Computed values

According to HSE06, MgMn3Se2Te2 in P3m1 has a net moment of 1.9 μB/atom.